DFT results

crystal  space group  system  method  remark  result
Ti3Ir2Pt  P4/mmm  -  mBEEF  -  volume 14.7 Å3/atom
RuGe  Pm-3m  -  DFT (r2SCAN)  -  volume 13.6 Å3/atom
AgNi2Co3  P4/mmm  -  DFT (r2SCAN)  -  density ρ 9.370 g/cm³; mean distance to the closest neighbouring atom 2.493 Å; lattice parameter along the a axis 2.512 Å; lattice constant c 11.29 Å; mean Ag-site bond distance (CN = 12) 2.700 Å
TiSi₃C₄  Amm2  +0.75% uniaxial strain along [010]  hybrid DFT (HSE06)  -  theoretical band-gap energy 2.38 eV
SrCaCu2  Amm2  -  DFT (LDA)  -  D(E) averaged from about 0.2 eV below to about 0.2 eV above EF 0.530 states/eV per atom; mean Fermi speed 5.257 10⁵ m/s
BeO2  Pa-3  +2% biaxial strain in the (001) plane, other dimensions held  DFT-PBEsol  without LO-TO splitting  highest phonon wavenumber at q = 0 (without LO–TO splitting) 918 1/cm
magnesium hexafluorotitanate  R3̄  -  DFT-PBEsol  -  formation energy per atom -3.50 eV atom⁻¹
osmium ruthenium selenide Os₃RuSe₈  R3̄  -  PET-OMAD-S (machine-learned potential)  -  modulus of rigidity (Hill average) 99.45 GPa; polycrystalline Young's modulus (Hill) 246.1 GPa; maximum zone-centre phonon frequency ω_max of the modelled cell 265.5 1/cm; formation energy referenced to the Pa3̄ phases of RuSe₂ and OsSe₂ -0.795 meV/atom; Poisson's ratio (Voigt–Reuss–Hill average) 0.237; isotropic aggregate VP 5.272 km/s
ordered ZnS₀.₂₅Se₀.₅Te₀.₂₅  I4̄2m  -  WC  -  volume 23.4 Å3/atom
ordered Zr₀.₂₅Ti₀.₇₅Si  Pm  -  hybrid DFT (HSE06)  -  formation energy per atom -0.86 eV atom⁻¹
Au3Zn  P4/mmm  -  SOGGA11  -  formation energy per atom -0.12 eV atom⁻¹
InGa2AlSb2As2  Amm2  -  PBEsol+D3(BJ)  -  theoretical band-gap energy 0.00 eV
TaNb₂Si₂C₅  P3m1  -  HSEsol  -  lowest optical phonon frequency at Γ (imaginary shown as negative) 69.57 1/cm
rubidium zinc oxide Rb₂ZnO₂  I4/mmm  -  DFT-PBEsol  without LO-TO splitting  highest phonon wavenumber at q = 0 (without LO–TO splitting) 763 1/cm
MnAu2  I4/mmm  -  hybrid DFT (HSE06)  -  volume 17.1 Å3/atom
ordered Cd₀.₅Zn₀.₅Sn₀.₅Ge₀.₅O₂  Pm  -  DD-r2SCANH  -  theoretical band-gap energy 1.78 eV
NiAuIn4  P4/mmm  -  PET-OMAD-S (machine-learned potential)  doubtful: the cell and its end members may not have kept one structure  formation energy referenced to the Fm3̄m phases of AuIn₂ and NiIn₂ -1.604 meV/atom
SrCu2O2  I41/amd  -  MACE-MPA-0 (machine-learned potential)  -  formation energy per atom -1.48 eV atom⁻¹
Mg2NbAu3  P4/mmm  -  DFT (r2SCAN)  -  volume 17.4 Å3/atom
hafnium niobium indium carbide Hf₂NbInC  P4/mmm  -  PET-OMat-S (machine-learned potential)  -  lowest optical phonon frequency at Γ (imaginary shown as negative) 106.8 1/cm
hafnium manganese germanide HfMnGe  P6̄2m  -  DFT-PBEsol  -  formation energy per atom -0.56 eV atom⁻¹
rubidium gold chloride Rb₄AuCl₃  Cmmm  -  DFT-PBEsol  -  lowest optical phonon frequency at Γ (imaginary shown as negative) 31.20 1/cm; orientationally averaged electronic relative permittivity εr,∞ 2.728; static refractive index n(0) averaged over directions 1.652
rubidium thorium gold selenide Rb₂ThAu₂Se₄  C2/m  -  MGGAC  -  theoretical band-gap energy 1.49 eV
TiRu2CN2  Cm  -  DFT (r2SCAN)  -  formation energy per atom -0.25 eV atom⁻¹
NaPbSb  P63mc  -  DFT-PBEsol  -  volume 31.6 Å3/atom
lanthanum scandium nitride LaSc₂N  R3̄m  -  DFT-PBEsol  -  elastic constant C44 3.14 GPa; direction-averaged ωp 4.432 eV; basal-plane Drude plasma energy ħω_p 5.181 eV; c-axis Drude plasma frequency 2.292 eV; mean ρ0 × λ over crystal directions 9.527 10⁻¹⁶ Ω m²; resistivity–mean free path product in the basal plane 7.218 10⁻¹⁶ Ω m²
intermetallic Al₆CuNi₅  Immm  -  DFT (r2SCAN)  -  D(E) averaged from about 0.4 eV below to about 0.4 eV above EF 0.394 states/eV per atom; modulus of rigidity (Hill average) 80.33 GPa; polycrystalline Young's modulus (Hill) 202.4 GPa; maximum zone-centre phonon frequency ω_max of the modelled cell 396.9 1/cm; formation energy referenced to the P6/mmm phases of AlCu and AlNi -3.551 meV/atom; Poisson's ratio (Voigt–Reuss–Hill average) 0.260
A15 V₃Co  -  -  DFT-PBEsol  -  electron-phonon coupling parameter 0.292; mean free path of electrons at 300 K 5.224 nm
sodium indium tin oxide NaInSnO₄  I4̄  -  DFT (LDA)  doubtful: it includes the strain energy of another functional's geometry  formation energy per atom -1.66 eV atom⁻¹
intermetallic AgLaCu  P4/nmm  -  DFT (r2SCAN)  -  volume 22.7 Å3/atom
intermetallic Sr₂Pd  Fm3̄m  -  N12  -  formation energy per atom -0.23 eV atom⁻¹
lithium lutetium niobium oxide LiLu₂NbO₆  R3  -  DFT (r2SCAN)  -  lowest optical phonon frequency at Γ (imaginary shown as negative) 111.6 1/cm; orientationally averaged electronic relative permittivity εr,∞ 4.022; static refractive index n(0) averaged over directions 2.006; birefringence Δn (ne − no) -0.063